Simulation summary

PBE0-D3(BJ) gives gaseous CF2C(OH)CHC(CF3)OH a shortest O-H distance of 0.96 Å, a longest O-H distance of 0.97 Å, a shortest C-O distance of 1.340 Å, a longest C-O distance of 1.37 Å, a shortest C-C distance of 1.330 Å and a longest C-C distance of 1.51 Å.